Computed values

polar orthorhombic (Pca21) Hf0.5Zr0.5O2 with Er on 6.25% of the cation sites and compensating vacancies on 1.56% of the O sites ((001) film at +2% biaxial strain, one quasi-random Hf15Zr15Er2O63 cell, uniform polarization reversal through the tetragonal structure) was studied in r2SCAN+rVV10 (remark: not checked against measurements; the tetragonal structure is no minimum here, so the path may pass by others), where its energy difference between the reversed and initial states at fixed dopant positions equals 13.1 meV per formula unit and its Psp (half the switching charge along c) equals 42.1 μC cm⁻².